First-principles data

At the HSE06 level, P on N's site in wurtzite GaN in P63mc (neutral) shows an interatomic separation r(P-Ga) for the 3 Ga atoms closest to P of 2.18 angstrom, a stretching force constant between phosphorus and each of its 3 nearest gallium atoms of 13.2 eV/Å², an interatomic distance r(P–Ga) to the 4th closest Ga atom of 2.21 angstrom and a spring constant along the line from phosphorus to the 4th closest gallium atom of 11.8 eV/Å².